Computed values

surface reaction IrO(hfac)(ads) → IrO(ads) + hfac(ads) on Ir(111), hfac: hexafluoroacetylacetonate by optB88-vdW//rev-vdW-DF2 (remark: the same calculation in rev-vdW-DF2 missed its lab check) -> activation energy from the adsorbed reactant 0.44 eV
reaction AlH3(N(CH3)3)* → AlH2(N(CH3)3)* + H* on Al-terminated RuAl(100) precovered with 22.3 Ru per nm², 1.07 nm² of surface per periodic cell by r²SCAN+rVV10//rev-vdW-DF2 (remark: the same calculation in rev-vdW-DF2 missed its lab check on clean surfaces' barriers; a bond is so stretched that an adsorbate may be little more than its pieces; the program warned about an electronic state; a pose with a barely broken bond is lower; an adsorbed state may be short-lived; it may split as it lands; may include the slab's own magnetism; the layer is metastable) -> activation energy from the adsorbed reactant 0.45 eV
MoO2F(a) → MoOF(a) + O(a) on the Mo(321) facet by optB88-vdW//rev-vdW-DF2 (remark: the same calculation in rev-vdW-DF2 missed its lab check) -> activation energy from the adsorbed reactant 0.68 eV
RuHCl3(a) → RuCl3(a) + H(a) on the Ru(0001) facet by RPBE//rev-vdW-DF2 -> activation energy from the adsorbed reactant 0.46 eV
reaction Co(cyclo[CCHCHCHCH])* → Co* + cyclo[CCHCHCHCH]* on Co/Si-terminated CoSi(100) precovered with 15.4 Si per nm², 1.17 nm² of surface per periodic cell by RPBE//rev-vdW-DF2 (remark: the surface itself rearranges; the barrier may be too high, as the path starts above the reactants' lowest state; the saddle has no imaginary mode on a rigid slab) -> activation energy from the adsorbed reactant 2.01 eV
B2* -> 2 B* on Si-terminated CoSi2(111) by RPBE//rev-vdW-DF2 (remark: the saddle has no imaginary mode on a rigid slab; the barrier may be too low, as DFT didn't follow the whole path) -> activation energy from the adsorbed reactant 1.58 eV
the reaction CH3C(N)NH* → CH3C(N)N* + H* on Al/Co-terminated CoAl(110) by rev-vdW-DF2 (remark: this method missed its lab check) -> activation energy from the adsorbed reactant 0.93 eV
F loss from SiFI3* to give SiI3* and F* on Si-terminated C49-TiSi2(021) (a axis shortest, b axis longest) by optB88-vdW//rev-vdW-DF2 (remark: the same calculation in rev-vdW-DF2 missed its lab check; the path may rise further; only an estimate, as no saddle converged) -> activation energy from the adsorbed reactant 0.01 eV, apparent activation barrier, referenced to the gas-phase reactant -0.69 eV